At the r2SCAN meta-GGA level, the (11$\bar{2}$0) surface of Zr$_{2}$Ni$_{3}$CuGa$_{2}$ (P3m1, #156) (10.2 Å film) shows a density of states within about 0.2 eV of the Fermi level of 0.685 states/eV per atom. According to r2SCAN meta-GGA, the (1 0 0) surface of Hf$_{6}$MoAl (I4/mmm, #139) (9.0 Å film) has a mean distance to the nearest neighbour of 2.834 Å, a distance between the film's outermost nuclei of 7.003 Å and a shortest distance between two atoms of 2.695 Å. According to HSE06 hybrid DFT, the (0 0 1) surface of Ni$_{8}$SnAs$_{2}$ (P$\bar{1}$, #2) (18.0 Å film) has a work function of 4.9 eV. At the HSE12 level, the (11$\bar{2}$0) surface of Na$_{4}$AgCl$_{5}$ (R$\bar{3}$m, #166) (5.9 Å film) shows an ionization energy of 6.3 eV. At the HSE06 hybrid DFT level, a neutral vacancy on the oxygen sublattice (site 2 of 2) in Pb$_{2}$CoTeO$_{6}$ (C2/m, #12) (30-atom cell) shows a mean outward shift of the defect site's first shell of neighbours of 0.051 Å and a largest shift of a host atom of 0.451 Å. At the DFT (PBEsol) level, the (0 1 0) surface of Au$_{5}$Sn$_{2}$Sb$_{2}$ (C2/m, #12) (8.9 Å film) shows a density of states within about 0.2 eV of the Fermi level of 0.447 states/eV per atom. According to DFT (PBEsol), a substitutional hafnium impurity at the scandium site in Heusler ScCu$_{2}$Ga (1 in 8) has a substitution energy of 0.3 eV. According to r2SCAN meta-GGA, the (0 0 1) surface of MnGeO$_{3}$ (C2/c, #15) (5.2 Å film) (remark: not the ground state) has a surface energy of 1.0 J/m2. At the LAK level, WCo$_{2}$Pt (Cmcm, #63) shows a density of states within about 0.4 eV of the Fermi level of 0.902 states/eV per atom. According to HSE06 hybrid DFT, the (0 0 1) surface of ZrMoSi (Pnma, #62) (4.1 Å film) has a calculated band gap of 0.0 eV. According to DFT-LDA, fergusonite LuNbO4 (C2/c) has a calculated widest gap near the Fermi level of 3.525 eV and a calculated gap between filled and empty levels of 3.525 eV. According to r²SCAN+rVV10, a substitutional sodium impurity at the calcium site in CaIrInGa$_{2}$Al (Pmma, #51) (1 in 4) has a substitution energy of 1.4 eV.